{"formula": "antipolar o-Hf0.5Zr0.5O2 (Pbca) with Ce substituted at 6.25% of the cation sites", "case": "clamped to the polar phase's (001) plane at +2% biaxial strain, in its own lowest orientation, one quasi-random Hf15Zr15Ce2O64 cell", "xc": "PBEsol", "remark": "not checked against measurements", "energy relative to the polar Pca21 film [meV per formula unit]": -15.0}
{"formula": "TiN (100), bare", "case": "reaction Ru(EtCp)(dmpd) → Ru(dmpd)* + EtCp* (Ru(EtCp)(dmpd) = (2,4-dimethylpentadienyl)(ethylcyclopentadienyl)ruthenium) at a full inhibitor layer of pyridine (bound by pyridine → C5H4N* + ½ H2; 4.5 per nm²), less one molecule per cell,, 1.78 nm² cell", "xc": "rev-vdW-DF2//r²SCAN+rVV10", "remark": "not checked against measurements; from a constrained structure, not a true saddle", "transition-state energy (relative to the separated reactants) [eV]": 5.89, "shift of the transition-state energy by the inhibitor (inhibited less uninhibited surface, each at its best site) [eV]": 5.27}
{"formula": "the reaction AlCl* → Al* + Cl* on Al/Ir-terminated IrAl(110)", "xc": "harmonic transition-state theory on r²SCAN+rVV10//rev-vdW-DF2", "remark": "the same calculation in rev-vdW-DF2 missed its lab check on barriers", "log10 of the forward rate constant in s⁻¹ (200 °C)": -1.2, "log10 of the forward rate constant in s⁻¹ (300 °C)": 1.2, "log10 of the forward rate constant in s⁻¹ (400 °C)": 2.8, "log10 of the backward rate constant in s⁻¹ (300 °C, per site at unit coverages)": 11.3, "log10 of the reaction probability per collision from the gas (300 °C)": 0.0}
{"formula": "MoO2Br2 adsorbed on Mo(111)", "xc": "optB88-vdW//rev-vdW-DF2", "remark": "the same calculation in rev-vdW-DF2 missed its lab check", "adsorption energy (negative if bound) [eV]": -6.34, "formation energy (against Mo(s), HBr(g), H2O(g) and H2(g)) [eV]": -7.31}
{"formula": "Li2AuGe", "sg": "F-43m, no. 216", "xc": "r²SCAN + Boltzmann transport with electron-phonon scattering", "remark": "this method missed its lab check on Hall coefficients for a constant mean free path", "ordinary weak-field Hall coefficient at 295 K (negative if electron-like) [×10⁻¹⁰ m³/C]": 1.88, "phonon-limited Hall mobility at 295 K [cm²/(V s)]": 15}
{"formula": "amorphous Si3N4 with 4.3 NH2 and 4.3 NH per nm²", "case": "reaction [CH2O3S]H* + RuO4 → [CH2O3S]ORuO2(OH)* at a full inhibitor layer of methanesulfonic acid (bound by MeSO3H + NH2* → CH3SO3* + NH3; 3.4 per nm²), less one molecule per cell,, 1.16 nm² cell, gas at 10 Pa", "xc": "transition-state theory on HSE06-D3(BJ)//r²SCAN+rVV10", "remark": "not checked against measurements; an unconfirmed saddle; its edge-sharing tetrahedra may be unusually reactive; one patch of a glass that a learned potential made; the slab has a lower form; with estimated vibrations", "Arrhenius activation energy of the reaction from the adsorbed state (250 °C) [eV]": 1.13, "log10 of the rate constant of the reaction from the adsorbed state in s⁻¹ (250 °C)": 0.7, "log10 of the reverse rate constant in s⁻¹ (250 °C)": -9.4, "log10 of the reaction probability per collision (250 °C)": -9.4}
{"formula": "N occupying the oxygen site in amorphous 3:1:2 In-Ga-Zn oxide", "case": "at an O site originally bonded to In at 2.10 Å, In at 2.18 Å, In at 2.21 Å, In at 2.27 Å", "xc": "DD-PBE0", "remark": "a learned potential made the glass; not checked against measurements, and a related check on crystals missed; one site in one model", "reaction energy of filling the O vacancy (negative if favourable) (from ½N2, charge 0 when empty and -1 when filled, Fermi level at the conduction band minimum) [eV]": 0.03, "reaction energy of filling the O vacancy (negative if favourable) (from ½N2, charge +2 when empty and -1 when filled, Fermi level at the conduction band minimum) [eV]": -0.26}
{"formula": "Al3Zr (zirconium trialuminide)", "sg": "I4/mmm, no. 139", "case": "0.2 at.% excess Al, D023 structure", "xc": "r²SCAN + transition-state theory with r²SCAN vibrations", "remark": "this method missed its lab check on diffusion in compounds; a lower path may exist", "Arrhenius activation energy at 300 °C of the net-transport (not tracer) diffusivity of Zr (along c) [eV]": 4.97, "log10 of the net-transport (not tracer) diffusivity of Zr in cm²/s at 100 °C (along c)": -67.4, "log10 of the net-transport (not tracer) diffusivity of Zr in cm²/s at 300 °C (along c)": -44.0, "log10 of the net-transport (not tracer) diffusivity of Zr in cm²/s at 400 °C (along c)": -37.5, "prefactor of the net-transport (not tracer) diffusivity of Zr (along c) [cm²/s]": 0.5, "activation volume of the net-transport (not tracer) diffusivity of Zr (along c) [atomic volumes]": 1.63}
{"formula": "otherwise H-passivated Si(001)-2×1 surface", "case": "reaction SiH2CH3* → SiH* + CH4(g) (elimination from an adsorbed fragment; the group's CH3 leaves with one of its own H atoms) at the two atoms of one dimer (Si-SiH2CH3 and Si-H), 2.36 nm² cell", "xc": "HSE06-D3(BJ)//r²SCAN+rVV10", "remark": "not checked against measurements", "reaction energy (to the separated products) [eV]": 1.76, "reaction energy (to the adsorbed products, before desorption) [eV]": 1.61, "desorption energy of the gaseous product [eV]": 0.15}
{"formula": "a-HfSiO4", "case": "reaction Hf-O + H2 → Hf-H + H-O of one molecule with one Hf-O bond, at one 2.07 Å bond picked as typical, with the attacked Hf bonded to 6 O, and the leaving O to 1 Si and 2 Hf at angles of 100° and 141° to the bond", "xc": "PBE0-D3(BJ) on r²SCAN+rVV10 geometries", "remark": "not checked against measurements; a learned potential made the glass; the search is unsure in glasses with a metal", "energy of the molecule beside the bond before it reacts (relative to the free gas and the empty glass) [eV]": 0.14}
{"formula": "Mo/o-Hf0.5Zr0.5O2/Mo stack in short circuit ((001)-oriented Pca2_1 film, (110)-oriented metal)", "case": "8 cation planes thick, ordered alloy, bcc Mo strained to fit the film, abrupt single-domain model, polarization counted from cubic fluorite, polarized from bottom to top, with one O vacancy between cation planes 3 and 4 from the bottom, on a site that is fourfold in the bulk, one per 79 Å², neutral cell, planes counted from the interface that the polarization points away from", "xc": "r²SCAN+rVV10", "remark": "not checked against measurements", "mean cation Bader charge in cation plane 7 [e]": 2.66, "mean cation Bader charge in cation plane 8 [e]": 2.27}
{"formula": "isolated slab with 6 metal-atom layers built from bulk P21/c Hf0.5Zr0.5O2 in the (-111) orientation", "case": "Hf and Zr in alternate planes, bare, doped with 2 La for Hf and 1 O vacancy per 44 Å² cell, dopants in the outermost cation layer", "xc": "r²SCAN+rVV10", "remark": "not checked against measurements", "mean effective coordination number of La": 5.45, "mean bond length of La [Å]": 2.359, "mean Bader charge of La [e]": 2.12, "shortest distance from La to La [Å]": 3.63, "shortest distance from La to O vacancy [Å]": 1.97, "mean change in the bond vectors far from the dopants [Å]": 0.00}
{"formula": "reaction Rh(acac)(CO)2* → Rh(CH3C(O)CHC(CH2)O)(CO)2* + H* on Rh(111) precovered with 23.5 B per nm²", "case": "1.57 nm² cell, acac: acetylacetonate", "xc": "RPBE//rev-vdW-DF2", "remark": "the surface itself rearranges; the layer has a lower arrangement that the search missed; the barrier may be too high, as the path starts above the reactants' lowest state; the search may have missed a lower arrangement of the layer", "activation barrier from the adsorbed reactant [eV]": 2.31}
{"formula": "gas-phase dissociation Mo(O)MeCl → MoMeCl + O", "xc": "ωB97M-V//ωB97X-D3(BJ)", "remark": "not checked against measurements", "bond dissociation energy at 0 K [eV]": 6.55}
{"formula": "the gas-phase dissociative electron attachment e⁻ + IrOI2 → IrOI + I⁻", "xc": "ωB97M-V//ωB97X-D3(BJ)", "remark": "not checked against measurements; a ground state's spin is unsure; spin-contaminated", "thermochemical threshold energy at 0 K [eV]": -0.80}
{"formula": "CH3CH2CH3 adsorbed on Ru(10-11)", "xc": "RPBE//rev-vdW-DF2", "remark": "the same calculation in rev-vdW-DF2 missed its lab check", "adsorption energy (negative if bound) [eV]": 0.25, "formation energy (against CH4(g) and H2(g)) [eV]": 1.85}
{"formula": "palladium adatom on a single layer of InSe in vacuum, with no substrate", "xc": "r²SCAN+rVV10", "remark": "not checked against measurements", "binding energy of the free neutral atom to the sheet (positive if bound) [eV]": 3.15}
{"formula": "homogeneous gas-phase protolytic reaction between NbF5 and HI producing NbF4I and HF", "xc": "CCSD(T)//ωB97X-D3(BJ)", "remark": "the same calculation in ωB97M-V missed its lab check on activation energies; its basis overbinds saddles with such heavy atoms, so the barrier is probably too low", "activation enthalpy at 298 K (from separated reactants, singlet path) [kJ/mol]": 39.4}
{"formula": "CHCHCHO(ads) on Cu(111)", "xc": "RPBE//rev-vdW-DF2", "remark": "the same calculation in rev-vdW-DF2 missed its lab check", "formation energy (against CH4(g), H2O(g) and H2(g)) [eV]": 5.70}
{"formula": "gas-phase reaction Al(CH3)3 + SiH(OSiH3)3 → AlH(CH3)2 + Si(CH3)(OSiH3)3", "case": "second reactant: a molecular model of a hydride; surface modeled: silica", "xc": "PBE0-D3(BJ)//ωB97X-D3(BJ)", "remark": "not checked against measurements", "activation enthalpy at 298 K (from separated reactants, singlet path) [kJ/mol]": 59.4}
{"formula": "self-supporting (101)-cut sheet of tetragonal anatase (I41/amd) TiO2 made up of 4 layers of cations", "case": "2×1 cell, with 4 HF taken up on each face per 39 Å² cell", "xc": "one-shot HSE06 on r²SCAN+rVV10 orbitals and geometries", "remark": "not checked against measurements; some molecules are loosely bound and turn easily; sensitive to the arrangement of H; one-shot gaps come out too wide in this compound; the k-mesh can miss a band edge", "electron affinity (from the bulk band edge, face with the higher vacuum level) [eV]": 5.44, "electron affinity (from the bulk band edge, face with the lower vacuum level) [eV]": 4.98}
{"formula": "B in place of Al paired with Sc in place of Al at the 180° domain wall on (21-30) in wurtzite AlN", "case": "an IDB* with a kink every 2½ cells, whose step moves those kinks, charge 0, defect at (0.333, 0.667, 0) and (-0.333, 0.333, -0.5) of the non-polar parent's cell, one defect per 82 Å² of wall", "xc": "r²SCAN on r²SCAN+rVV10 geometries", "remark": "not checked against measurements", "binding energy to the wall (positive if they attract) [eV]": 0.160, "size of its energy difference between the two domains [eV]": 0.094}
{"formula": "reaction SiFClI2(g) + e⁻ → SiClI2⁻(g) + F(g)", "xc": "B2GP-PLYP-D3(BJ)//ωB97X-D3(BJ)", "remark": "not checked against measurements", "thermochemical threshold energy at 0 K [eV]": 3.12}
{"formula": "amorphous InGaZnO_x (In/Ga/Zn molar ratio 2/2/1)", "case": "O atom (bonded to 2 In, 1 Ga and 1 Zn at 1.98 to 2.22 Å), defect-free, quenched sample 6", "xc": "r²SCAN with semicore states", "remark": "such values missed their lab check; a learned potential made the glass", "quadrupole coupling C_Q of ¹⁷O [MHz]": -2.44}